Q: What does r2SCAN+rVV10 and r2SCAN give for HgSnS (space group P3m1) (remark: signs depend on the cell's orientation)?
A: The piezoelectric stress coefficient (e15) is 0.13 C/m², the piezoelectric stress coefficient (e22) is -0.22 C/m², the piezoelectric stress coefficient (e31) is -0.10 C/m² and the piezoelectric stress coefficient (e33) is 0.63 C/m².